First-principles data

| Compound | Case | Method | Result |
|---|---|---|---|
| Ti2ZrSe6 | V_Se^× (next to 1 Ti and 2 Zr) in a sheet, supercell size: 27 atoms | DFT-r2SCAN | thickness between the outermost atoms 3.224 Å; average outward breathing displacement of the defect's nearest neighbours 0.312 Å; maximum host-atom displacement 0.347 Å |
| Sb4Se3Te3 | neutral Sb vacancy (site 2 of 4) in a sheet, 20-atom cell | DFT-r2SCAN | thickness between the outermost atoms 7.133 Å; average outward breathing displacement of the defect's nearest neighbours -0.389 Å; maximum host-atom displacement 2.317 Å |
| TiV2Se6 | neutral Ti-on-V antisite in a sheet, 27-atom cell | DFT-r2SCAN | thickness between the outermost atoms 3.212 Å; average outward breathing displacement of the defect's nearest neighbours 0.023 Å; maximum host-atom displacement 0.121 Å |
| Sb2S3 | V_Sb^× (3-fold site) in a sheet, supercell size: 30 atoms | DFT-r2SCAN | thickness between the outermost atoms 5.150 Å; average outward breathing displacement of the defect's nearest neighbours 0.362 Å; maximum host-atom displacement 1.173 Å |
| SiBiTe3 | Sn_Bi in a sheet, Sn doping level: 16.7% | DFT-r2SCAN | thickness between the outermost atoms 3.998 Å; ⟨d⟩ from the doped site to its 6 NNs 3.116 Å; ΔA_atom/A_atom -0.626 % |
| CuRbF3 | thin (100)-oriented layer, roughly 12 Å in thickness, outermost F sites occupied by H | DFT-PBEsol | thickness between the outermost atoms 11.35 Å; d_NN between a substituted site and the rest of the film 1.485 Å |
| YHBrI | V_Br^× in a sheet, supercell size: 36 atoms | DFT-HSE06 | thickness between the outermost atoms 4.090 Å; average outward breathing displacement of the defect's nearest neighbours -0.033 Å; maximum host-atom displacement 0.091 Å |
| VHfS2Se2 | v_V^× in a sheet, supercell size: 36 atoms | DFT-PBEsol | thickness between the outermost atoms 3.274 Å; average outward breathing displacement of the defect's nearest neighbours 0.147 Å; maximum host-atom displacement 0.284 Å |